CsLiCdSe2 (I-4m2) by DFT-PBEsol (remark: without LO-TO splitting) → highest Γ-point phonon frequency 306 cm^-1
MgPtPd2 (P4/mmm), ε_biax = -1% in the (001) plane by PET-OMat-S (machine-learned potential) → lowest zone-centre optic mode frequency (negative when imaginary) 119.2 cm^-1
TiSi2C3 (P3m1), at 15 GPa by DFT-r2SCAN → relative volume change -6.338 %
Cu4SSeTe2 (P3m1) by DFT-r2SCAN → ΔE_f -0.12 eV per atom